Formula, System, Functional, Transition-state Ir–C bond length for the bond being broken [Å], "Imaginary frequency of the transition state (magnitude, rigid slab) [cm⁻¹]", q_Bader(ads) at the TS [e], ZPE(TS) − ZPE(reactant state) [eV]
reaction Ir(Me-amd)(CO)2* → Ir(Me-amd)(CO)* + CO* on Ir(111) precovered with 5.0 C2H5 per nm², "1.61 nm² cell, Me-amd: N,N'-dimethylacetamidinate", rev-vdW-DF2, 2.25, 248, -0.31, -0.05